First-principles data

According to DFT-r2SCAN, the (103) surface of Ag7CuMg16Ga8Te32 (I-42m) has a surface energy per unit area of 0.47 J/m2. According to DFT-r2SCAN, the L10 CrPt (201) surface (P4/mmm) has a surface energy per unit area of 2.31 J/m2. According to DFT-r2SCAN, the (100) surface of PrMg8Zn4 (I4/mmm) has a surface energy per unit area of 0.94 J/m2. According to DFT-r2SCAN, the (02-21) surface of ScTa2O6 (P321) has a surface energy per unit area of 1.22 J/m2. According to r²SCAN+rVV10, the (100) surface of Pb3TeO6 (C2/c) (remark: may be polar) has a surface energy per unit area of 1.03 J/m2. According to DFT-r2SCAN, a (100) slab of Ti-Cd-Al compound TiCdAl₂ (P4/mmm) has a surface energy per unit area of 1.52 J/m2. According to r²SCAN+rVV10, the full-Heusler Sr₂AuBi (321) surface has a surface energy per unit area of 0.71 J/m2. According to r²SCAN+rVV10, the HfSbTe (010) surface (Immm) has a surface energy per unit area of 0.72 J/m2.